Computed values

DD-PBE0 run on F_O in a-Ga2O3, at an O site with original Ga–O bond lengths of 1.86, 1.86 and 1.91 Å, E_F at the CBM, referenced to ½F2 and ½O2 (remark: a learned potential made the glass; not checked against measurements; one site in one model) finished: E_f (q = +1) = 1.42 eV
r²SCAN run on F_O in amorphous Ga-Zn oxide (Ga:Zn = 1:1), O site originally coordinated by two Ga at 1.84 and 1.86 Å and one Zn at 1.94 Å (remark: a learned potential made the glass; not checked against measurements; one site in one model) finished: reaction energy for filling the oxygen vacancy with ½F2 (charge state 0 → +1, Fermi level at the CBM, negative if favorable) = -3.84 eV, reaction energy for filling the oxygen vacancy with ½F2 (charge state +2 → +1, Fermi level at the CBM, negative if favorable) = -4.50 eV
PBE0-D3(BJ)/SMD//B3LYP-D4 run on HF attack on GeF3-H with Ge–H cleavage in water, explicit solvation by 3 further H2O, 1 mol dm⁻³ etchant, by an associative mechanism (remark: this method missed its lab check; no saddle was found, so a constrained structure stands in for it) finished: ΔG‡(TS1) vs. separated reactants (Ge–O formation, 25 °C) = 33.6 kJ/mol
RPBE run on Al8Mo3 (C2/m), interstitial O, cell with β = 101° (remark: not checked against measurements; may not be converged with the cell's size) finished: ΔE_f relative to the most stable O site (Al-rich limit set by E_f = 0 for a native defect) = 1.51 eV, ΔE_f relative to the most stable O site (Mo-rich limit set by E_f = 0 for a native defect) = 0.00 eV, relative formation energy of O (most stable site = 0) at chemical potentials midway between the two limits = 0.32 eV
HSE run on ZnO, C substitutional on Zn (remark: a further charge may be stable) finished: most positive stable charge = 2 e, lowest stable defect charge state = 0.00 e
scalar-relativistic PBE0 run on hafnium–bismuth neutral-atom pair in isolation, most stable electronic state found, E = 0 for the dissociated atoms (remark: not checked against measurements; lacks spin-orbit coupling, which matters here) finished: two-body interaction energy at 1.2 Å separation = 147.6 eV, two-body interaction energy at 1.3 Å separation = 98.22 eV, two-body interaction energy at 1.4 Å separation = 65.84 eV, two-body interaction energy at 1.5 Å separation = 44.17 eV, two-body interaction energy at 1.6 Å separation = 29.39 eV, two-body interaction energy at 1.8 Å separation = 12.14 eV
B3LYP-D4/C-PCM with 12 explicit outer waters run on [Mn(NH3)2(H2O)4]²⁺(aq), octahedral sextet, five unpaired electrons finished: avg. d(Mn–NH3) = 2.252 Å, mean Mn–O(H2O) bond length = 2.254 Å, number of hydrogen bonds donated to outer-sphere water molecules = 8, number of hydrogen bonds accepted from outer-sphere water molecules = 2
B2GP-PLYP-D3(BJ)//ωB97X-D3(BJ) run on EI fragmentation WBr + e⁻ → Br⁺ + W + 2e⁻ in the gas phase (remark: not checked against measurements; includes a large, rough spin-orbit shift; a ground state's spin is unsure) finished: thermodynamic energy threshold E_thr at 0 K = 15.42 eV
r²SCAN run on a-InGaZnO (In:Ga:Zn = 5:1:3), In atom (neighbours O at 2.00, 2.11, 2.13, 2.22 and 2.46 Å; nearest metal Ga at 2.89 Å; 2.68 Å from the defect) at an O vacancy (charge +2; the missing O was bonded to 2 In and 1 Zn; nearest metals Zn at 2.2 Å, In at 2.3 Å, In at 2.7 Å, Zn at 3.2 Å and In at 3.3 Å) (remark: not checked against measurements; a learned potential made the glass; without the cell's charged background, about 0.2 eV higher per unit of positive charge; with the core hole its sign may differ) finished: initial-state contribution to the In 1s binding energy shift from the average over In atoms in the defect-free film = 1.13 eV, initial-state chemical shift of the In 1s XPS binding energy from the same atom's defect-free value = 0.63 eV
GGA-PBEsol run on c-BN, interstitial Na, q = +1 finished: Na–B distance to the 4 nearest B neighbors = 1.78 Å, Na–B stretching force constant for the 4 nearest B neighbors = 17.6 eV/Å², Na–N distance to the 6 nearest N neighbors = 1.90 Å, Na–N stretching force constant for the 6 nearest N neighbors = 14.6 eV/Å²
LAK + Landauer transport run on asymmetric Σ75 CSL boundary (3 -4 0)/(2 -11 10) (52.2°) with O solute atoms in BCC Mo, putative ground state, 1.34 solutes/nm² (remark: the same calculation in r2SCAN missed its lab check on pure metals' clean boundaries) finished: Δγ_GB (specific resistance change from the clean GB) = 0.059 fΩ m², Sharvin-corrected specific resistance = 1.06 fΩ m², 1 − T̄ for electrons incident from the (3 -4 0) grain (T̄ = mean transmission probability) = 54.9 %, 1 − T̄ for electrons incident from the (2 -11 10) grain (T̄ = mean transmission probability) = 54.2 %, Landauer conductance divided by cross-sectional area = 0.5160 ×10¹⁵ S/m²
r²SCAN-D4//ωB97X-D3(BJ) run on metathesis reaction Nb(CH3)3Cl2 + AlH3 → NbH(CH3)2Cl2 + AlH2(CH3) in the gas phase (remark: not checked against measurements; the saddle lies below the separated products) finished: enthalpy of activation at 298 K (singlet pathway, from separated reactants) = -58.3 kJ/mol
(RPA+rSE)@PBEsol//r²SCAN+rVV10 run on initially bare AlN(10-10), after adsorbing 4.3 HCl per nm², reaction HCl(g) → HCl(surface, split or whole), 0.93 nm² cell (remark: not checked against measurements) finished: coverage-averaged reaction energy, 0 → this coverage = -3.37 eV
rev-vdW-DF2 run on CCHCC on Al/Ir-terminated IrAl(110) finished: shortest adsorbate-to-substrate C–Ir bond distance = 1.95 Å, shortest adsorbate-to-substrate C–Al bond distance = 2.18 Å, longest carbon-carbon bond length in the adsorbate = 1.42 Å, d(C–H) in the adsorbate = 1.09 Å
r²SCAN with spin–orbit coupling + Boltzmann transport with a constant relaxation time run on Li3Tl (Fm-3m), r2SCAN structure (remark: the same calculation in r2SCAN missed its lab check on Hall coefficients for a constant mean free path) finished: ordinary low-field Hall coefficient R_H at 295 K (negative for electrons) = 0.870 ×10⁻¹⁰ m³/C
ωB97X-D3(BJ) run on gaseous IrH2⁺, triplet, cation of: iridium dihydride finished: ω_harm (mode 1 of 3, numbered by increasing wavenumber) = 645 cm^-1, ω_harm (mode 2 of 3, numbered by increasing wavenumber) = 2395 cm^-1, ω_harm (mode 3 of 3, numbered by increasing wavenumber) = 2415 cm^-1